Computed values

r²SCAN gives MnNi4Si [C2/m] a worst-axis ρ0λ of 26.1 ×10⁻¹⁶ Ω m². r2SCAN+rVV10 gives orthorhombic NaUZrSe4 [Imma] a mean Bader charge on sodium atoms of 0.85 e, a mean Bader charge on uranium atoms of 1.90 e, a mean Bader charge on zirconium atoms of 2.00 e and a mean Bader charge on selenium atoms of -1.19 e.